DFT results

Q: What does hybrid DFT (HSE06) give for Cs3PrEr2Te6 [C2/m] (remark: 4f levels left out)?
A: The calculated band gap is 1.89 eV.

Task: estimate the hybrid DFT (HSE06) result for Ca₂InIrO₆ [P2₁/c, no. 14].
Answer: calculated band gap 1.40 eV

Q: What does r2SCAN+rVV10 give for Ti5P2Te4 [R-3m]?
A: The calculated band gap is 0.00 eV.

Q: What does hybrid DFT (HSE06) give for Br₃Cu₂Se [C2/m, no. 12]?
A: The calculated band gap is 0.00 eV.

Task: estimate the hybrid DFT (HSE06) result for HfLi₂S₆Sc₂ [C2/m, no. 12].
Answer: calculated band gap 2.34 eV

Task: estimate the hybrid DFT (HSE06) result for F₅MoSr [C2/c, no. 15].
Answer: calculated band gap 4.08 eV

Q: What does DFT (r2SCAN) give for Mg5Pd2 [P63/mmc]?
A: The calculated band gap is 0.00 eV.

Task: estimate the hybrid DFT (HSE06) result for FGaTe [Pnnm, no. 58].
Answer: calculated band gap 2.94 eV